1. LuMoO4 (P-1), temperature: 300: Boltzmann equation in r2SCAN mean phonon thermal conductivity at 300 K calculated with the r2SCAN functional 7.76 W m⁻¹ K⁻¹, lattice thermal conductivity along the least conductive direction at 300 K (BTE, r2SCAN) 5.58 W m⁻¹ K⁻¹, r2SCAN Boltzmann-transport lattice thermal conductivity anisotropy (highest/lowest direction) at 300 K 1.76, mean ratio of phonon line width to phonon frequency at 300 K (DFT-BTE, r2SCAN) 1.60 %, wave-like tunneling fraction of the lattice thermal conductivity at 300 K from the Boltzmann transport equation with r2SCAN 3.18 %
2. BiNiO3 (P-1): r2SCAN+U, with HSE06's ε∞ highest Γ-point phonon frequency including LO–TO splitting 589 cm-1, maximum principal refractive index n_max 2.65
3. ScMg2Zn (I4/mmm): r²SCAN incompressibility 55 GPa
4. CaSb3O6 (R-3): r²SCAN total magnetic moment per atom 0.00 Bohr magnetons per atom
5. NaCl-type scandium monocarbide: r²SCAN E_f -0.25 eV/atom
6. ZrNb2C2 (Immm): r²SCAN square root of the Fermi-surface average of v_F² 5.56 10⁵ m/s, ω_p (E ∥ a) 4.85 eV, ω_p,b 4.44 eV, intraband plasma frequency for c-axis polarisation 2.50 eV
7. hafnium(IV) sulfate (Pnma): r²SCAN crystallographic density D_x 4.82 g cm⁻³, energy above the convex hull of competing phases -108 meV/atom, E_coh 5.24 eV/atom
8. tavorite vanadium fluorophosphate: Boltzmann equation in the hybrid HSE06 coherence fraction κ_C/κ_L at 300 K (HSE06, BTE) 5.10 %, mean relative phonon linewidth at 300 K (BTE, HSE06) 1.53 %